Formula  Case  Method  Remark  Result
a-In–Ga–Zn–O with cation ratio In:Ga:Zn = 2:1:3  Ga atom (bonded to 4 O; 3.48 Å from the defect) at an O vacancy holding one H (charge +1; as H on metal; the missing O was bonded to 2 In and 2 Zn; nearest metals Zn at 2.0 Å, In at 2.1 Å, In at 2.4 Å, Zn at 2.5 Å and Zn at 3.5 Å)  LAK on r2SCAN geometries  such values missed their lab check; a learned potential made the glass  ⁷¹Ga quadrupolar coupling constant C_Q 14.4 MHz
the reaction Al(CH3)2* → Al(CH3)* + CH3* on Al/Cu-terminated θ-CuAl2(101)  -  harmonic transition-state theory on RPBE//rev-vdW-DF2  -  log10 k<sub>fwd</sub> (s⁻¹) at 200 °C 5.0; log10 k<sub>fwd</sub> (s⁻¹) at 300 °C 6.1; log10 k<sub>fwd</sub> (s⁻¹) at 400 °C 6.9; common logarithm of the rate constant of the back reaction in s⁻¹ per site, at 300 °C and unit coverages 5.7